Compound	Space group	Theory	Absorptive part ε2 of the interband dielectric function averaged from 800 to 2500 nm
monoclinic intermetallic La4Ni5Cu2	P2/m, no. 10	r²SCAN	34
tetragonal intermetallic Co2MnGa	P4/mmm, no. 123	r²SCAN	28
orthorhombic scandium copper tin silicide (Sc3Cu4Sn2Si2)	Immm, no. 71	r²SCAN	21
monoclinic intermetallic Y2HfAu6	C2/m, no. 12	r²SCAN	36